Computed values

At the r²SCAN+rVV10 and r²SCAN level, NaDySe2 [R-3m] shows a Fröhlich coupling constant α for electrons of 1.73, a polaron binding energy E_pol (electron) of 47 meV, a polaron effective mass m*_p (electron) of 0.69 m_e, a Fröhlich coupling constant α for holes of 1.93, a hole-polaron binding energy E_b of 53 meV and a hole polaron effective mass of 1.1 m_e.

At the r2SCAN level, Mg2ZnSb2 [Ibam] shows an rms vibrational amplitude of magnesium along a single axis at T = 298 K of 0.144 Å, an rms vibrational amplitude of zinc along a single axis at T = 298 K of 0.142 Å and an rms vibrational amplitude of antimony along a single axis at T = 298 K of 0.124 Å.